DFT results

HCOOH* dissociation into HCO* and OH* on F-precovered Mo(110) (7.1 F/nm²), A = 1.12 nm² by r2SCAN+rVV10//rev-vdW-DF2 (remark: the same calculation in rev-vdW-DF2 missed its lab check on clean surfaces' barriers; the barrier may be too high, as the path starts above the reactants' lowest state; the layer rearranges into a higher form than its reference, and a lower one may exist; any barrier to entering the layer is left out) → apparent activation energy relative to the gas-phase reactant -1.28 eV
α-cristobalite SiO2(101) at a single-silanol coverage of 4.9 groups/nm², etch step (*O)2SnF2 + H2O(g) → (*O)SnF2(OH) + *OH (H2O breaking the Sn-O back bond; once the site has reacted with 1 HF; Sn in place of the reacting Si atom; the site also has a dative bond to *OH), in-plane cell area of 1.63 nm² by r2SCAN+rVV10 → highest occupied level of the slab relative to the vacuum level before reaction -8.36 eV, lowest unoccupied orbital energy of the initial slab on the absolute vacuum scale -3.53 eV, change in outward dipole moment per cell from the initial surface to the adsorbed products 0.26 e Å
a-Si3N4 with an areal density of 4.3 per nm² for NH2 and 4.3 per nm² for NH, ethanol adsorbed, 1.16 nm² periodic slab, gas held at 10 Pa by transition-state theory on HSE06-D3(BJ)//r2SCAN+rVV10 (remark: not checked against measurements; one patch of a glass that a learned potential made; the slab has a lower form) → log10(equilibrium coverage) of the molecularly adsorbed species at 250 °C, as a fraction of sites and with reactions neglected -4.6
interstitial H in a non-crystalline In-Ga-Zn mixed oxide (In:Ga:Zn = 1:4:1 by moles of metal), averaged over 4 sites surrounded by 1 Ga by HSE06 (remark: a learned potential made the glass; not checked against measurements; in r2SCAN it would probably ionise first at some sites; a larger cell would probably lower r2SCAN's barrier at some sites) → lowest saddle-point energy relative to the metal-bound H state for a single hop to a hydroxyl, q = -1 1.56 eV
the reactant complex of the gas-phase addition WOF4 + SiH2Cl2 → W(SiH2ClO)ClF4, singlet by r2SCAN-D4//ωB97X-D3(BJ) (remark: not checked against measurements) → enthalpy relative to the separated reactants at 298 K -27.0 kJ/mol
amorphous oxide with a metal composition of In:Ga:Zn = 3:1:2, Zn atom (bonded to 5 O; 3.92 Å from the defect) at an O vacancy holding two H (charge 0; as two H on metals; the missing O was bonded to 2 In, 1 Ga and 1 Zn; nearest metals In at 2.1 Å, In at 2.1 Å, Ga at 2.3 Å, Zn at 2.8 Å and Ga at 3.3 Å) by r²SCAN (remark: such values missed their lab check; a learned potential made the glass; includes a lasting rearrangement of the glass; the sign means little, as η is near 1) → zinc-67 quadrupolar coupling C_Q 26.0 MHz, electric field gradient asymmetry parameter 1
Cu (Fm-3m), free-standing 4.95 nm thick (111) film, 24 atomic layers by r²SCAN → DOS at EF 0.286 states/(eV atom)
amorphous oxide with a metal composition of In:Ga:Zn = 10:1:1, O atom (bonded to 4 In at 2.08 to 2.23 Å), undefected host, quenched structure no. 2 by r2SCAN with semicore states (remark: such values missed their lab check; a learned potential made the glass) → oxygen-17 quadrupolar coupling C_Q 2.63 MHz
amorphous Ga-Zn oxide (Ga:Zn = 1:2), Ga atom (bonded to 4 O; 3.57 Å from the defect) at an O vacancy (charge 0; the missing O was bonded to 2 Ga and 2 Zn; nearest metals Ga at 1.6 Å, Ga at 1.7 Å, Zn at 2.6 Å, Zn at 2.8 Å and Zn at 3.3 Å) by r²SCAN (remark: such values missed their lab check; a learned potential made the glass; includes a lasting rearrangement of the glass) → ⁷¹Ga quadrupole coupling C_Q (eQV_zz/h) 18.1 MHz, electric field gradient asymmetry parameter 0.41
CH3CH* dissociation to CH3C* + H* on the Al3Sc(111) surface exposing both Al and Sc by optB88-vdW//rev-vdW-DF2 (remark: the same calculation in rev-vdW-DF2 missed its lab check) → ETS − EIS, with the adsorbed reactant as initial state 1.27 eV
AlSb (F-43m, no. 216), intrinsic SF on (111), εxx = εyy = +2%, with x and y in the plane by LDA on r2SCAN geometries (remark: not checked against measurements) → fault energy per unit area 34.7 mJ/m²
InGaZnO4 in the amorphous state, H atom (neighbours Ga at 1.55 Å (which has 2 O); nearest O at 1.77 and 2.83 Å) at an O vacancy holding one H (charge 0; as H on metal; the missing O was bonded to 1 In, 1 Ga and 1 Zn; nearest metals Ga at 1.6 Å, In at 1.8 Å, Ga at 2.6 Å, Ga at 3.5 Å and Ga at 3.6 Å) by r²SCAN (remark: a learned potential made the glass; the structure isn't a minimum in HSE06; this form is never the stable one in HSE06) → s-orbital spin population in the atom's PAW sphere 0.070 electrons
F-43m InP containing 6.1×10²⁰ cm⁻³ of C_In defects (3.12% of In sites), periodic array of neutral dopants, at the undoped r2SCAN+rVV10 lattice, site symmetry 3m, no spin-orbit coupling by TASK on r2SCAN geometries (remark: not checked against measurements; another form is close in energy, and other methods may prefer it) → calculated mean energy of the majority-spin C p level in the gap (above the valence band edge) 0.37 eV, calculated bottom of the majority-spin C p level in the gap (above the valence band edge) 0.31 eV, calculated top of the majority-spin C p level in the gap (above the valence band edge) 0.39 eV, occupation of the in-gap majority-spin C p state 100 %, share on C of the majority-spin C p level in the gap 28 %
gaseous AlMe2(OtBu)⁺, doublet, cation of: (tert-butoxo)dimethylaluminium by ωB97X-D3(BJ) → shortest centre–ligand Al–C bond distance 1.930 Å, longest center-to-ligand Al–C distance 2.205 Å, R_Al–O 1.617 Å, bond angle ∠(C–Al–C) 106 degrees, minimum C-Al-O angle 109 degrees, maximum C-Al-O angle 145 degrees
a 2-atom Ag cluster on bare MgO(100), unreacted with the surface by r2SCAN+rVV10 (remark: this method missed its lab check) → energy of the heaped or upright form less the flat-lying form -0.11 eV
Si substituting for Mo at the coincidence interface of tetragonal MoSi2(110) with N-terminated wurtzite AlN(000-1), substituting on the most compressed Mo site, one antisite atom per 0.71 nm², matched at 4:9 surface cells, rotated by 0.1°, AlN strained by -2.8% and -3.1% by r²SCAN (remark: not checked against measurements; an idealized interface, with no sites tried inside the AlN) → segregation energy E_seg (zero: solute substituting in bulk MoSi2, negative: bound) -5.03 eV